First-principles data

With r2SCAN, we obtain for Ca2ZnN2 (space group I4/mmm) (at 300 K) a κph ∥ a of 11 W m⁻¹ K⁻¹, a lattice thermal conductivity along [010] of 11 W m⁻¹ K⁻¹ and a lattice thermal conductivity along [001] of 15 W m⁻¹ K⁻¹.
Calculations on Sr5Sn2As6 (space group Pbam) (at 300 K) with r2SCAN+rVV10 yield a κph ∥ a of 1.4 W m⁻¹ K⁻¹, a lattice thermal conductivity along [010] of 1.3 W m⁻¹ K⁻¹ and a lattice thermal conductivity along [001] of 2.9 W m⁻¹ K⁻¹.
With r2SCAN+rVV10, we obtain for TlDySe2 (space group R-3m) (at 600 K) a κL of 0.74 W m⁻¹ K⁻¹, a lattice thermal conductivity κ_pure of isotopically pure material of 0.74 W m⁻¹ K⁻¹, a phonon thermal conductivity κph in grains of size 100 nm of 0.63 W m⁻¹ K⁻¹, a phonon thermal diffusivity Dph of 0.51 mm²/s, an isochoric volumetric heat capacity of 1.45 MJ/(m³ K) and a heat-capacity-weighted anharmonic linewidth (% of frequency) of 6.8.
Calculations on Ga2AlAsTe3 (space group Cm) (at 300 K) with r2SCAN+rVV10 yield a κph ∥ a of 4.7 W m⁻¹ K⁻¹, a lattice thermal conductivity along [010] of 8.6 W m⁻¹ K⁻¹ and a lattice thermal conductivity along [001] of 4.4 W m⁻¹ K⁻¹.
Calculations on PbTe2 (space group Pa-3) (at 300 K) with r2SCAN+rVV10 yield a κL of 0.39 W m⁻¹ K⁻¹, a lattice thermal conductivity κ_pure of isotopically pure material of 0.39 W m⁻¹ K⁻¹, a phonon thermal conductivity κph in grains of size 100 nm of 0.37 W m⁻¹ K⁻¹, a phonon thermal diffusivity Dph of 0.36 mm²/s, an isochoric volumetric heat capacity of 1.08 MJ/(m³ K) and a heat-capacity-weighted anharmonic linewidth (% of frequency) of 8.0.
With r2SCAN+rVV10, we obtain for BaGa2Se2S2 (space group Cccm) (at 300 K) a κph ∥ a of 5.8 W m⁻¹ K⁻¹, a lattice thermal conductivity along [010] of 2.4 W m⁻¹ K⁻¹ and a lattice thermal conductivity along [001] of 2.0 W m⁻¹ K⁻¹.
With r2SCAN, we obtain for Ca5V3O12F (space group P-1) (at 300 K) a κL of 1.1 W m⁻¹ K⁻¹, a lattice thermal conductivity κ_pure of isotopically pure material of 1.1 W m⁻¹ K⁻¹, a phonon thermal conductivity κph in grains of size 100 nm of 1.1 W m⁻¹ K⁻¹, a phonon thermal diffusivity Dph of 0.48 mm²/s, an isochoric volumetric heat capacity of 2.36 MJ/(m³ K) and a heat-capacity-weighted anharmonic linewidth (% of frequency) of 6.4.
Calculations on AgBO2 (space group I-42d) (at 600 K) with r2SCAN yield a κL of 4.4 W m⁻¹ K⁻¹, a lattice thermal conductivity κ_pure of isotopically pure material of 4.5 W m⁻¹ K⁻¹, a phonon thermal conductivity κph in grains of size 100 nm of 3.8 W m⁻¹ K⁻¹, a phonon thermal diffusivity Dph of 1.1 mm²/s, an isochoric volumetric heat capacity of 3.94 MJ/(m³ K) and a heat-capacity-weighted anharmonic linewidth (% of frequency) of 4.6.
Calculations on CdAlAsSe (space group R3m) (at 600 K) with r2SCAN+rVV10 yield a κL of 4.8 W m⁻¹ K⁻¹, a lattice thermal conductivity κ_pure of isotopically pure material of 4.9 W m⁻¹ K⁻¹, a phonon thermal conductivity κph in grains of size 100 nm of 3.2 W m⁻¹ K⁻¹, a phonon thermal diffusivity Dph of 3.0 mm²/s, an isochoric volumetric heat capacity of 1.62 MJ/(m³ K) and a heat-capacity-weighted anharmonic linewidth (% of frequency) of 2.3.
With r2SCAN, we obtain for HoWB4 (space group Pbam) (at 600 K) a κL of 15 W m⁻¹ K⁻¹, a lattice thermal conductivity κ_pure of isotopically pure material of 16 W m⁻¹ K⁻¹, a phonon thermal conductivity κph in grains of size 100 nm of 8.0 W m⁻¹ K⁻¹, a phonon thermal diffusivity Dph of 4.3 mm²/s, an isochoric volumetric heat capacity of 3.49 MJ/(m³ K) and a heat-capacity-weighted anharmonic linewidth (% of frequency) of 0.94.
With r2SCAN, we obtain for Ca5MnS6 (space group C2/m) (at 300 K) a κL of 3.6 W m⁻¹ K⁻¹, a lattice thermal conductivity κ_pure of isotopically pure material of 3.6 W m⁻¹ K⁻¹, a phonon thermal conductivity κph in grains of size 100 nm of 2.6 W m⁻¹ K⁻¹, a phonon thermal diffusivity Dph of 2.1 mm²/s, an isochoric volumetric heat capacity of 1.73 MJ/(m³ K) and a heat-capacity-weighted anharmonic linewidth (% of frequency) of 3.8.
With r2SCAN, we obtain for LaAu2O4 (space group C2/c) (at 300 K) a κph ∥ a of 8.4 W m⁻¹ K⁻¹, a lattice thermal conductivity along [010] of 8.3 W m⁻¹ K⁻¹ and a lattice thermal conductivity along [001] of 8.3 W m⁻¹ K⁻¹.
With r2SCAN, we obtain for Hf2TiO6 (space group P42/mnm) (at 300 K) a κph ∥ a of 7.0 W m⁻¹ K⁻¹, a lattice thermal conductivity along [010] of 7.0 W m⁻¹ K⁻¹ and a lattice thermal conductivity along [001] of 8.2 W m⁻¹ K⁻¹.
Calculations on SrNb8O14 (space group Pbam) (at 600 K) with r2SCAN yield a κph ∥ a of 1.6 W m⁻¹ K⁻¹, a lattice thermal conductivity along [010] of 1.7 W m⁻¹ K⁻¹ and a lattice thermal conductivity along [001] of 2.7 W m⁻¹ K⁻¹.
With r2SCAN+rVV10, we obtain for YSiTe3 (space group P-31m) (at 300 K) a κL of 3.4 W m⁻¹ K⁻¹, a lattice thermal conductivity κ_pure of isotopically pure material of 3.5 W m⁻¹ K⁻¹, a phonon thermal conductivity κph in grains of size 100 nm of 2.1 W m⁻¹ K⁻¹, a phonon thermal diffusivity Dph of 2.9 mm²/s, an isochoric volumetric heat capacity of 1.17 MJ/(m³ K) and a heat-capacity-weighted anharmonic linewidth (% of frequency) of 0.88.
With r2SCAN+U, we obtain for Co2Mn3O8 (space group Pmn21) (at 300 K) a κL of 18 W m⁻¹ K⁻¹, a lattice thermal conductivity κ_pure of isotopically pure material of 18 W m⁻¹ K⁻¹, a phonon thermal conductivity κph in grains of size 100 nm of 9.7 W m⁻¹ K⁻¹, a phonon thermal diffusivity Dph of 6.3 mm²/s, an isochoric volumetric heat capacity of 2.94 MJ/(m³ K) and a heat-capacity-weighted anharmonic linewidth (% of frequency) of 0.82.